Computed values

Within r2SCAN, HfNiP in P-6m2 is found to have a lattice constant a of 3.722 Å, a lattice constant c of 3.586 Å, a density of 10.35 g/cm³ and a mean distance to the nearest neighbour of 2.365 Å.